compound	functional	remark	work of separation W_sep [J/m²]	work of adhesion (lesser of the work of separation and twice the metal surface energy) [J/m²]	angle of contact [degrees]
Os(0001) in contact with SrSnO3(001) (orthorhombic perovskite structure)	r2SCAN+rVV10	this method failed a lab check: a work of adhesion's change between two substrates	2.25	2.25	113